Computed values

* NbNi2Zn2 (Cmmm): r²SCAN Ni–Zn nearest-neighbor distance 2.48 Å, Nb–Ni nearest-neighbor distance 2.68 Å